Computed values

## Cu (Fm-3m), Ta-Cl pair (Ta on Cu's site and Cl on Cu's site), 108-site supercell, 4.58 Å apart, on lattice sites 4.37 Å apart, sharing 2 host neighbours
r²SCAN results
minimum Cl-Cu distance: 2.48 Å
off-center displacement of Cl: 0.19 Å